Computed values

According to optB88-vdW//r2SCAN+rVV10, the reaction HfCp(NMe2)3 → C11H22HfN3* + H* (by C-H scission; HfCp(NMe2)3 = (cyclopentadienyl)tris(dimethylamido)hafnium) at a full inhibitor layer of 1,3-dimethylimidazol-2-ylidene (bound by IMe → C5H7N2* + ½ H2; 3.8 per nm²), less one molecule per cell, on clean (0001) surface of ruthenium (cell footprint 1.57 nm²) (remark: not checked against measurements; a product has no bond to the surface, and might desorb) has a reaction energy (from the separated reactants to the adsorbed products) of -0.09 eV.

At the optB88-vdW//r2SCAN+rVV10 level, the reaction MoO2Cl2 → MoO2Cl* + Cl* at a full inhibitor layer of chlorotrimethylsilane (bound by SiMe3Cl → SiC3H9* + Cl*; 2.0 per nm²), less one molecule per cell, on bare Mo(110) (1.54 nm² cell) (remark: not checked against measurements) shows a reaction energy (from the separated reactants to the adsorbed products) of -5.08 eV.

According to ωB97M-V//r2SCAN+rVV10, the reaction [C3H8Si]H* + RuO4 → [C3H8Si]ORuO2(OH)* at a full inhibitor layer of (dimethylamino)trimethylsilane (bound by SiMe3(NMe2) + H* → SiC3H9* + C2H7N; 0.7 per nm²) on methylated amorphous SiO2 (a model of SiOCH), with 2.8 Si-CH3 and 1.4 OH per nm² (1.45 nm² cell) (remark: not checked against measurements; one patch of a glass that a learned potential made; the slab may have a lower form) has a reaction energy (from the separated reactants to the adsorbed products) of -2.06 eV.